[PET-MAD-S 1.6 (machine-learned potential)] NaLiZnGeSe4 [Pc, monoclinic]: polycrystalline shear modulus in the Voigt-Reuss-Hill approximation = 11.66 GPa, E_Hill = 31.35 GPa, highest zone-center phonon frequency of the computed cell = 338.2 cm-1, polycrystalline Poisson's ratio ν (Hill average) = 0.345, longitudinal sound speed in the polycrystalline material = 3.537 km s⁻¹, speed of sound (shear waves, polycrystal) = 1.722 km s⁻¹
[DFT-PBEsol] Ga2Al2As3Bi [Fmm2, orthorhombic]: polycrystalline shear modulus in the Voigt-Reuss-Hill approximation = 35.15 GPa, E_Hill = 88.66 GPa, polycrystalline Poisson's ratio ν (Hill average) = 0.261, longitudinal sound speed in the polycrystalline material = 4.546 km s⁻¹, speed of sound (shear waves, polycrystal) = 2.585 km s⁻¹
[MACE-MPA-0 (machine-learned potential)] MgTaRu2 [P4/mmm]: polycrystalline shear modulus in the Voigt-Reuss-Hill approximation = 84.35 GPa, E_Hill = 218.3 GPa, second-order elastic constant C11 = 384.1 GPa, second-order elastic constant C12 = 138.7 GPa, second-order elastic constant C13 = 85.58 GPa, second-order elastic constant C33 = 253.0 GPa
[DFT-PBEsol] Sn2Ge3Si3 [Amm2, orthorhombic]: polycrystalline shear modulus in the Voigt-Reuss-Hill approximation = 42.16 GPa, E_Hill = 104.4 GPa, polycrystalline Poisson's ratio ν (Hill average) = 0.238, empirically predicted hardness H_V = 6.366 GPa, longitudinal sound speed in the polycrystalline material = 5.169 km s⁻¹, speed of sound (shear waves, polycrystal) = 3.031 km s⁻¹